DFT results

Q: What does PBE give for PtCu5 (space group R-3m)?
A: The formation enthalpy is 0.32 eV per atom.

Task: estimate the LDA result for Co2IrAg (space group Pmm2) (remark: doubtful: it includes the strain energy of another functional's geometry).
Answer: formation enthalpy 0.39 eV per atom

Q: What does optB86b-vdW give for TaWCN (space group P3m1) (remark: doubtful: it includes the strain energy of another functional's geometry)?
A: The formation enthalpy is -0.51 eV per atom.

Q: What does PBE give for PtZnSb2 (space group P-3m1)?
A: The formation enthalpy is -0.23 eV per atom.

Task: estimate the LDA result for Pb2OS (space group P-4m2).
Answer: formation enthalpy -0.69 eV per atom

Task: estimate the r2SCAN result for GeSnO4 (space group F-43m) (remark: doubtful: it includes the strain energy of another functional's geometry).
Answer: formation enthalpy -1.49 eV per atom

Task: estimate the WC result for La2MnCoPb2 (space group P-4m2) (remark: doubtful: it includes the strain energy of another functional's geometry).
Answer: formation enthalpy -0.13 eV per atom

Task: estimate the PET-MAD-S 1.6 (machine-learned potential) result for Y4Sb2Te3 (space group P-43m).
Answer: formation enthalpy -0.99 eV per atom

Q: What does LDA give for Pt2GeSi (space group P2_1/c) (remark: doubtful: it includes the strain energy of another functional's geometry)?
A: The formation enthalpy is -0.59 eV per atom.

Q: What does MACE-MPA-0 (machine-learned potential) give for CsInSe (space group Cmcm)?
A: The formation enthalpy is -0.45 eV per atom.

Task: estimate the PW91 result for a nanosheet of HfSeTe.
Answer: formation enthalpy -0.95 eV per atom

In the lab, GeSe2 (phase not stated) shows a formation enthalpy of -93.2 kJ/mol (298.15 K).
Q: What does r2SCAN give for cristobalite-like GeSe2 (space group I-42d) (remark: doubtful: it includes the strain energy of another functional's geometry)?
A: The formation enthalpy is -0.30 eV per atom.

Q: What does LDA give for Hf2Ga6C (space group Fm-3m) (remark: doubtful: it includes the strain energy of another functional's geometry)?
A: The formation enthalpy is 0.19 eV per atom.

Q: What does PBEsol give for PtCoSi4 (space group R-3m) (remark: doubtful: it includes the strain energy of another functional's geometry)?
A: The formation enthalpy is -0.53 eV per atom.

Q: What does PBEsol give for MgZnFe2F10 (space group C2) (remark: not the ground state)?
A: The formation enthalpy is -2.41 eV per atom.

Q: What does SevenNet-0+D3(BJ) (machine-learned potential) give for Li2HgGeO4 (space group C2221)?
A: The formation enthalpy is -1.62 eV per atom.